Sc2Co3Ga (R-3m), +1% uniaxial strain along [1-100]
functional: DFT-HSE06
lowest zone-center optical phonon frequency (negative if imaginary): 92.49 cm^-1